Calculated properties

Crystal; Space group; Case; Method; Remark; Result
Sr2PtO3; Ama2, orthorhombic; -; r²SCAN+rVV10; -; bulk modulus B 102 GPa
ordered HgTe0.5S0.5; R3m, rhombohedral; -; r²SCAN+rVV10; -; volume per atom 30.1 Å3/atom
zinc germanate; I-42d, tetragonal; -; HSEsol; -; formation energy -1.71 eV per atom
TaW2Co2NiB3; Pnma, orthorhombic; -; DFT-r2SCAN; -; "shear elastic modulus 203 GPa; modulus of elasticity 507 GPa"
MgIn4ON4; Pmn21, orthorhombic; -; r²SCAN+rVV10; -; magnetic moment per atom 0.00 μ_B/atom
Mn4VN5; I4/mmm, tetragonal; -; DFT-r2SCAN; -; "shear elastic modulus 128 GPa; modulus of elasticity 324 GPa"
CoNiSi2; P21/m, monoclinic; -; DFT-PBEsol; -; volume per atom 11.6 Å3/atom
La3AcSi4O13; P-1, triclinic; -; DFT-r2SCAN; -; volume per atom 14.0 Å3/atom
TlNbO3; R3m; ion: O, by: vacancy, directions: 3; a search for hops corrected in HSE06 (with a learned potential, which alone relaxed some or all structures); here with no correction for the supercell's size; HSE06 hybrid-functional 3D percolation barrier for oxygen vacancy hopping 0.11 eV
AgGa5Se8; P1, triclinic; -; r²SCAN+rVV10; -; formation energy -0.64 eV per atom
Mg2Sc2O5; Cmcm, orthorhombic; -; DFT-r2SCAN; -; volume per atom 10.6 Å3/atom
Ca3SbN; P63/mmc, hexagonal; -; DFT-r2SCAN; -; "shear elastic modulus 45 GPa; modulus of elasticity 108 GPa"
Ti16Ge7WO48; P222; -; DFT-HSE06; -; calculated E_g 1.37 eV
CsSc3O5; Cmcm, orthorhombic; -; DFT-r2SCAN; -; "D_calc 4.13 g/cc; E_compound − E_competing phases 33 meV per atom; E_coh 6.41 eV per atom"
LiSr2CuAs2; P-6m2; -; a fit to the RPA's screening (on r²SCAN's bands); -; screening parameter 1.21 Å⁻¹
Fe2Co3Al; P-3m1, trigonal; -; DFT-r2SCAN; -; formation energy -0.34 eV per atom
NiCuBi6; Pmn21, orthorhombic; (021) surface plane, no spin; DFT-r2SCAN; -; E_surf 0.22 J m-2
SrHgS2; Pnma; -; derived from HSE06, and from the study of doping limits (r²SCAN, against HSE06's band edges); -; energy difference between the n-type and p-type doping limits 1.99 eV
Sc2CuSi2; P4/mbm, tetragonal; -; DFT-r2SCAN; -; bulk modulus B 109 GPa
Cu7O8; C2/m, monoclinic; -; r²SCAN+U+rVV10; -; volume per atom 10.5 Å3/atom
Tb2Tc3Ga; P63/mmc, hexagonal; (0001) surface plane; RPBE; -; RPBE molecular adsorption energy of N2 -0.88 eV
Sn2SiSe4; P212121, orthorhombic; -; r²SCAN+rVV10; -; magnetic moment per atom 0.00 μ_B/atom
NiGe(OH)6; P21, monoclinic; -; r²SCAN+U; -; formation energy -1.32 eV per atom
Mn3Ge2; R-3m, rhombohedral; -; DFT-r2SCAN; -; "D_calc 6.83 g/cc; E_compound − E_competing phases 64 meV per atom; E_coh 3.61 eV per atom; density of states at the Fermi level 0.41 per eV per atom"
Mg13ZnGe14Sb27P; P1, triclinic; -; HSEsol; -; formation energy -0.10 eV per atom
Ti2CN; Pmma, orthorhombic; (001) surface plane; BEEF-vdW, on RPBE's structures; -; adsorption energy ΔE_H calculated with the BEEF-vdW functional 0.62 eV
Hf4In3C2; P63/mmc; (0001) surface; the study of adsorption in HSE06+D4 (starting from r²SCAN's structures); -; ΔE_ads of H (HSE06-D4) 0.34 eV
Hf2TiTa5Au2; Pmma; (001) surface; DFT-r2SCAN; -; E_surf 1.53 J m-2
AgInAl2As2S2; P-4m2, tetragonal; -; r²SCAN+rVV10; -; "shear elastic modulus 25 GPa; modulus of elasticity 67 GPa"
Cs2Ba3Ag18; R-3m, rhombohedral; -; r²SCAN+rVV10; -; "weighted surface energy of the Wulff shape 0.24 J m-2; percentage area of the main crystallographic form in the equilibrium habit 77 %; flatness of the minimum-surface-energy crystal shape 6.01; degree of elongation of the equilibrium particle shape 1; sphericity (Wulff construction) 0.56; E_form (5 nm NP) 0.007 eV per atom"
LaNiZn; Pnma, orthorhombic; (112) surface plane, no spin; DFT-r2SCAN; -; E_surf 1.06 J m-2
Na2S·5H2O; Cmcm, orthorhombic; -; derived from HSE06, and from the study of self-trapping (r²SCAN+rVV10, with the carrier's self-interaction removed); -; calculated energy gap minus the level depth of the self-trapped hole polaron 3.14 eV